{"compound": "rhombohedral Si5C3", "space_group": "R3m", "system": "[0001] axis strained by +2%, remaining dimensions unchanged", "method": "HSE12s", "computed band gap [eV]": 0.00}
{"compound": "triclinic Y2AlInI8", "space_group": "P-1", "method": "evGW@r2SCAN", "computed band gap [eV]": 2.53}